tetragonal BeTa2 (I4/mcm) was studied in DFT (r2SCAN), where its shear elastic modulus equals 130 GPa and its elastic modulus equals 320 GPa.